Compound, Symmetry, Case, Theory, Mass density [g/cm^3], Energy of cohesion [eV per atom], Density of states at the Fermi level [per eV per atom]
CaBi3O4Te2, "C2, no. 5", NM calculation, DFT-r2SCAN, 7.84, 3.84, 0.153